{"formula": "hydrogen-doped P6₃mc ZnO with 1.39% substitution on the oxygen sublattice (5.9×10²⁰ dopant atoms/cm³)", "case": "ordered array of charge-neutral dopants, undoped r2SCAN cell parameters, dopant point group 3m", "xc": "r²SCAN", "remark": "not checked against measurements", "mean H nearest-neighbour bond length [Å]": 2.054, "d_min(H–NN) [Å]": 1.933, "max. H NN distance [Å]": 2.419, "displacement of the H atom from its ideal lattice site [Å]": 0.15, "average first-nearest-neighbor (1NN) distance at the host site prior to substitution [Å]": 1.973}
{"formula": "InGaZnO4 (R3m) with H on 1% of the O sites (4.9×10²⁰ cm⁻³)", "case": "crystal with Ga and Zn in separate layers, periodic array of neutral dopants, site beside 1 Ga and 3 Zn, at the undoped r2SCAN lattice, site symmetry 3m", "xc": "r²SCAN", "remark": "not checked against measurements", "mean H nearest-neighbour bond length [Å]": 2.099, "d_min(H–NN) [Å]": 1.900, "max. H NN distance [Å]": 2.695, "displacement of the H atom from its ideal lattice site [Å]": 0.39, "average first-nearest-neighbor (1NN) distance at the host site prior to substitution [Å]": 1.988}